Calculations on the (010) surface plane of Sn$_{2}$Si$_{5}$C (Cm) (slab thickness = 3.9 Å) with DFT (r2SCAN) yield an electron affinity of 4.28 eV.